Crystal	Symmetry	Case	Functional	Remark	Result
bixbyite In2O3	Ia-3	Cl on O's site, charge +1, no free-carrier scattering, 1e20 defects/cm³	PBEsol (partly with r²SCAN force constants) + T-matrix and Boltzmann transport	the same calculation in r2SCAN missed its lab check on dopants that give free carriers	lattice thermal conductivity κ_L at room temperature in the mass-only approximation for defect scattering 12.8 W/(m K)
a-SiOCN containing 11 at.% H (Si40O40N18C10H14 cell)	-	reaction Si-C + H2O → Si-OH + H-C of one molecule with one Si-C bond, at one 1.86 Å bond picked as typical, with the attacked Si bonded to 2 O, 1 N and 1 C, and the leaving C to 2 H and 2 Si at angles of 109°, 110° and 112° to the bond	r²SCAN on r²SCAN+rVV10 geometries	barely checked against measurements; the glass is a bond-switching model; probably about 0.2 eV too low, to judge by coupled cluster on molecules	energy of the activated complex relative to the free gas and the bare glass 1.81 eV; energy barrier relative to the most stable pre-reaction complex at the bond 2.41 eV
O interstitial in amorphous In-Ga-Zn-O (In:Ga:Zn = 1:1:4)	-	at a site where it rests at charge 0 as a peroxide ion, with O bonded to Zn at 2.09 Å, Zn at 2.48 Å, In at 2.58 Å, and O bonded to Zn at 2.07 Å, In at 2.20 Å, In at 2.23 Å	hybrid DFT (HSE06)	a learned potential made the glass; not checked against measurements, and a related check on crystals missed; a single hole may be bound too weakly; one site in one model	(0/−) level's depth below the conduction band minimum 0.84 eV; (−/2−) level's depth below the conduction band minimum 1.11 eV; (0/−) level relative to the valence band maximum 1.54 eV; (−/2−) level relative to the valence band maximum 1.27 eV
Si(100) 2×1 with both atoms of every dimer bearing one Cl	-	etch step (*Si)2(*SiCl)Si• + F2(g) → (*Si)2(*SiCl)SiF + F(g) (the dangling bond taking F from F2), 1.18 nm² cell	HSE06-D3(BJ)//r²SCAN+rVV10 with a CCSD(T) cluster correction	this method missed its lab check on barriers; its electronic state is in doubt; no saddle was found; other bonds change too; semilocal DFT tends to lower or remove radicals' barriers	largest cumulative energy rise from any state to a later one on the reaction and desorption pathway 3.34 eV